Computed values

Compound  Symmetry  Case  Method  Remark  D(E) averaged from about 0.4 eV below to about 0.4 eV above EF [states/eV per atom]
Mg3LaRh8  Cm  neutral Mg-on-Rh antisite (site 2 of 4), 36-site supercell  HISS  -  0.462
CaRu2BSi2  P4/mmm  -  HSE06  -  0.240
Y2RuNi  Fm-3m  -  HSE06  -  0.406
ZrSi2  Cmcm  Sc on the Zr site, 25% Sc substitution  HSE06  doubtful: the average over energy may be far from the value at the Fermi level itself, and can even change the other way  0.156